* gas-phase dissociative electron attachment e⁻ + GaMe3(NHMe2) → GaMe2(NHMe2)⁻ (as loosely held pieces) + CH3: r2SCAN-D4//ωB97X-D3(BJ) (remark: not checked against measurements) 0 K thermochemical threshold energy 2.64 eV
* gas-phase dissociative ionization e⁻ + Zn(tBu)2 → Zn(tBu) + tBu⁺ + 2 e⁻: r2SCAN-D4//ωB97X-D3(BJ) (remark: not checked against measurements) 0 K thermochemical threshold energy 8.86 eV
* gas-phase dissociative electron attachment e⁻ + GaH3(OMe2) → GaH3⁻ + Me2O: r2SCAN-D4//ωB97X-D3(BJ) (remark: not checked against measurements) 0 K thermochemical threshold energy 0.23 eV
* gas-phase DEA pathway from Mn(OH)2 to the fragment anion OH⁻ and its neutral counterpart Mn(OH): ωB97M-V//ωB97X-D3(BJ) (remark: not checked against measurements) 0 K thermochemical threshold energy 2.69 eV
* the gas-phase ion-pair formation e⁻ + HNEt2 → CH3CH2NHCH2CH2⁺ (rearranged) + H⁻ + e⁻, parent molecule: diethylamine: r2SCAN-D4//ωB97X-D3(BJ) (remark: not checked against measurements) 0 K thermochemical threshold energy 8.28 eV
* gas-phase dissociative ionization e⁻ + Zn(NEt2) → Zn⁺ + NEt2 + 2 e⁻: PBE0-D3(BJ)//ωB97X-D3(BJ) (remark: not checked against measurements) 0 K thermochemical threshold energy 9.72 eV
* gas-phase ion-pair formation e⁻ + SiMe → Si⁺ + CH3⁻ + e⁻: B2GP-PLYP-D3(BJ)//ωB97X-D3(BJ) (remark: not checked against measurements) 0 K thermochemical threshold energy 10.94 eV
* gas-phase reaction e + SnFI2 → SnI2⁺ + F + 2e with rearrangement of the fragment ion: ωB97M-V//ωB97X-D3(BJ) (remark: not checked against measurements) 0 K thermochemical threshold energy 11.93 eV
* gas-phase ion-pair formation e⁻ + MgH(NHMe) → Mg(NHMe)⁺ + H⁻ + e⁻: r2SCAN-D4//ωB97X-D3(BJ) (remark: not checked against measurements) 0 K thermochemical threshold energy 9.26 eV
* the gas-phase ion-pair formation e⁻ + SnF3 → SnF2⁺ + F⁻ + e⁻: r2SCAN-D4//ωB97X-D3(BJ) (remark: not checked against measurements) 0 K thermochemical threshold energy 10.39 eV
* the gas-phase dissociative ionization e⁻ + MoO2Cl2(OH2) → MoOCl2(OH2) + O⁺ + 2 e⁻: B2GP-PLYP-D3(BJ)//ωB97X-D3(BJ) (remark: not checked against measurements) 0 K thermochemical threshold energy 19.67 eV
* the gas-phase dissociative electron attachment e⁻ + ZrMe3 → ZrMe2 + CH3⁻: CCSD(T)//ωB97X-D3(BJ) (remark: not checked against measurements; a ground state's spin is unsure) 0 K thermochemical threshold energy 3.17 eV